formula & case & theory & remark & result \\
\hline
a single Ga adatom on bare GaAs(110) & - & transition-state theory on r²SCAN+rVV10 & this method missed its lab check on barriers; only a scale, as the barrier is under 3 kT & hopping rate per path in the easiest direction at 400 °C 1.4e+11 s⁻¹ \\
amorphous indium-zinc oxide (1:2 In:Zn) & O atom (bonded to 2 In and 2 Zn at 1.90 to 2.61 Å), undefected host, quenched structure no. 3 & r²SCAN & such values missed their lab check; a learned potential made the glass & ¹⁷O quadrupolar coupling constant C_Q 2.92 MHz; quadrupolar asymmetry parameter η$_{Q}$ 0.69 \\